{"formula": "Ti3RhPt2", "sg": "P4/mmm", "xc": "r²SCAN", "volume [Å³/atom]": 15.2}
{"formula": "In2Ga4Al", "sg": "Cmmm", "xc": "r²SCAN", "volume [Å³/atom]": 20.1}
{"formula": "Sc3Hf2TiN6", "sg": "C2/m", "xc": "r²SCAN", "volume [Å³/atom]": 11.1}
{"formula": "Ca6As2NS", "sg": "P21/c", "xc": "r²SCAN", "volume [Å³/atom]": 24.3}